According to r²SCAN-D4//PBE0-D3(BJ), the gas-phase reaction B(OtBu)3 + NH3 → B(NH2)(OtBu)2 + tBuOH (remark: not checked against measurements; the barrier from the reactants' complex may be much higher) has an apparent enthalpy barrier of the single step at 298 K, relative to infinitely separated reactants of 105.1 kJ/mol.